## double perovskite barium manganese tungstate
r2SCAN+rVV10 results
D$_{calc}$: 7.41 g/cm^3
decomposition energy (negative if stable): -64 meV/atom
E$_{coh}$ per atom: 6.20 eV/atom